monoclinic HfO2 (space group P21/c), interstitial As, charge +3 by HSE06 -> distance between As and its nearest O neighbour 1.74 Å, bond-stretching force constant k between As and its nearest O neighbor 23.6 eV/Å², d(As–O) for the 2nd closest O atom 1.77 Å, As–O stretching force constant for the 2nd nearest O atom 18.5 eV/Å², As–O distance (3rd nearest O atom) 1.78 Å, As–O stretching force constant for the 3rd nearest O atom 16.4 eV/Å²
wurtzite BeO (space group P6_3mc, No. 186), interstitial arsenic atom, charge +3 by r2SCAN -> distance between As and its nearest O neighbour 1.80 Å, bond-stretching force constant k between As and its nearest O neighbor 18.1 eV/Å², d(As–O) for the 2nd closest O atom 1.87 Å, As–O stretching force constant for the 2nd nearest O atom 8.3 eV/Å², As–O distance (3rd to 4th nearest O atoms) 1.88 Å, As–O stretching force constant for the 3rd to 4th nearest O atoms 9.4 eV/Å²